DFT results

According to N12, SrRu2O6 [P6_3/mcm] has a G_H of 36.16 GPa, an E_VRH of 96.93 GPa, a C11 of 211.8 GPa, a C12 of 132.3 GPa, a C13 of 55.82 GPa and a C33 of 102.9 GPa.